DFT results

We ran DFT-PBEsol on Mg2Hg2SSe3 (R3m, no. 160) (+1.5% [1-100] uniaxial strain) and found that its energy relative to the unstrained cell is 0.758 meV/atom and its uniaxial stress, positive in tension is 0.625 GPa.
We ran DFT-HSE06 on NaAg3C4N4S4 (P1, no. 1) and found that its computed smallest direct gap is 3.971 eV.
We ran HSE03 on KV2S2O (P4/mmm) (-0.8% biaxial strain in the (001) plane) and found that its computed band gap is 0.00 eV.
We ran DFT-r2SCAN on W8Co (I4/mmm, no. 139) (remark: doubtful: two programs disagree under PBEsol) and found that its net magnetic moment is 0.29 μB/atom.
We ran DFT-r2SCAN on Ba2IrO4 (I4/mmm, no. 139) (constrained to the Sr2IrO4 lattice) and found that its bulk modulus is 212 GPa.
When Pd4Ge (P4/nbm) is calculated with PET-OMAD-S (machine-learned potential), the volume is 15.3 Å³/atom.
When AgInSb (I4mm) is calculated with MS-B86bl (remark: doubtful: it includes the strain energy of another functional's geometry), the formation energy is 0.08 eV/atom.
We ran DFT-r2SCAN on Mg2SO4 (P2/c) and found that its hole mass (harmonic mean over directions) is 0.482 m_e.
When Pt4Cu3Al (I4/mmm, no. 139) is calculated with MACE-MPA-0 (machine-learned potential), the volume is 13.9 Å³/atom.
When LaFe2Zn2C (P4/mmm, no. 123) is calculated with r2SCAN+rVV10, the formation energy is -0.09 eV/atom.
We ran optB88-vdW on Au5Ag4Sb (P3m1) and found that its density of states within about 0.2 eV of the Fermi level is 0.268 states/eV per atom.
We ran rVV10 on C34H24O2 (C2/c, no. 15) and found that its volume is 9.4 Å³/atom.
We ran DFT (LDA) on Ca2MgSi2Se7 (P-42_1m, no. 113) (remark: doubtful: it includes the strain energy of another functional's geometry) and found that its formation energy is -1.03 eV/atom.
When In2Ga3As2Sb3 (Imm2) is calculated with mBEEF, the computed band gap is 0.00 eV.
When Pd5Ag2Se (I4mm, no. 107) (constrained to the Pd5Ag2Te lattice) is calculated with DFT-PBEsol, the mean distance from the Se site to its 9 nearest neighbours is 2.727 Å.
We ran HSE06+D3(BJ) on C12H18Cd2Cl4N6S2 (P-1, no. 2) and found that its computed smallest direct gap is 4.334 eV, its shear modulus (Hill average) is 4.85 GPa, its Young's modulus (Hill average) is 12.95 GPa and its Poisson's ratio (Hill average) is 0.334.
We ran DFT-r2SCAN on C12H12Cl4AuN2 (P-1) (at 1 GPa) and found that its density of states within about 0.4 eV of the Fermi level is 0.112 states/eV per atom.
We ran vdW-DF-cx on N (P-1) (at 1 GPa) and found that its hole mass (harmonic mean over directions) is 4.417 m_e.
When La2ScInO6 (P2_1/c, no. 14) (at a pressure of 3 GPa) is calculated with PET-OMAD-S (machine-learned potential), the volume is 13.5 Å³/atom.
We ran DFT-PBEsol on Ta4RuCo4Ni (P4/mmm, no. 123) and found that its volume is 13.5 Å³/atom.
When Zn3TlInSe6 (R3, no. 146) is calculated with B3PW91, the computed band gap is 1.71 eV.
When NbPdNO (P4/nmm) (on the lattice of NbNiNO) is calculated with PBEsol+DMFT (remark: doubtful: differences from other cells or methods may come from unequal k-meshes, smearings or other settings), the mass enhancement of the quasiparticles is 1.008.
We ran MS2 on Pt2PSb2Cl (P2_1, no. 4) and found that its computed band gap is 0.00 eV.
We ran GW (G₀W₀@HSE06) on Pb3SeTe2 (I4/mmm, no. 139) and found that its onset of strong absorption (10 per μm) is 1.612 eV, its reflectance at 589 nm is 59.09 %, its refractive index at 589 nm is 6.622, its extinction coefficient at 589 nm is 2.580, its refractive index at 193 nm is 1.174 and its extinction coefficient at 193 nm is 1.173.